Computed values

trigonal MnSiSb$_{2}$ [No. 156], (11$\bar{2}$0) slab, 4.0 Å film by LDA (remark: doubtful: it includes the strain energy of another functional's geometry) -> surface energy 0.65 J/m2
rhombohedral Ga$_{4}$InN$_{5}$ [No. 160], neutral indium-on-gallium antisite (In$_\text{Ga}$) (site 3 of 4), 30-atom cell, from the pure elements by RPBE (remark: doubtful: it includes the strain energy of another functional's geometry) -> formation energy 1.57 eV
orthorhombic Cu$_{2}$GeSe$_{3}$, (100) slab, 6.0 Å film by PBEsol -> density of states within about 0.2 eV of the Fermi level 0.413 states/eV per atom
Al$_{2}$GaP$_{3}$, (010) surface slab, about 12 Å thick ({110} on the underlying cubic axes) by PBEsol -> ionization potential 5.55 eV
orthorhombic TiO$_{2}$ [No. 62], (001) slab, 13.5 Å film by PBE -> electron affinity 3.92 eV [observed: TiO2 (rutile, P42/mnm): electron affinity 4 eV (single crystal, vacuum-reduced n-type, derived using Au work function 4.9 eV, Au Schottky barrier height)]
monoclinic VNbTaC$_{2}$N [No. 6] by PET-OMat-S (machine-learned potential) -> shear modulus (Hill average) 118.0 GPa, Young's modulus (Hill average) 306.5 GPa, highest zone-centre vibration of the computed cell 723.3 cm⁻¹, energy of mixing from TaNbVN3 and TaNbVC3 in the P-6 structure -15.10 meV/atom
monoclinic Sn$_{2}$Zn$_{2}$As$_{3}$P [No. 5] by r2SCAN -> density 5.268 g/cm³, mean distance to the nearest neighbour 2.451 Å, lattice constant a 13.02 Å, lattice constant b 5.816 Å, lattice constant c 5.803 Å, β of the conventional cell 116.4 °
cubic Ge$_{3}$N$_{4}$ [No. 220] by optB88-vdW -> theoretical widest gap near the Fermi level 1.546 eV, theoretical gap between filled and empty levels 1.546 eV
Zn5S3Se2 [R3m] by PET-MAD-S 1.6 (machine-learned potential) -> volume 20.8 Å³/atom
CrTaTe4 [Pmn21] by rev-vdW-DF2 -> density of states within about 0.4 eV of the Fermi level 0.445 states/eV per atom, spin polarisation near the Fermi level -21.81 %, largest spin moment on one atom 2.683 μB
t-HfO$_{2}$, (100) slab, 8.8 Å film by revPBE -> electron affinity 1.77 eV [observed: HfO2 (phase not stated): electron affinity 2.7 eV]
Zr2HfSnTe8 [P2/m], sheet, 1 layer by PBE -> density of states within about 0.2 eV of the Fermi level 0.291 states/eV per atom